formula	theory	result
Cr23C6-type Co20Al3B6	r2SCAN	root-mean-square displacement of Co along one axis at 0 K 0.038 Å; root-mean-square displacement of Al along one axis at 0 K 0.051 Å; root-mean-square displacement of B along one axis at 0 K 0.058 Å
triclinic CaSi2O5	r2SCAN	root-mean-square displacement of Ca along one axis at 0 K 0.047 Å; root-mean-square displacement of Si along one axis at 0 K 0.039 Å; root-mean-square displacement of O along one axis at 0 K 0.052 Å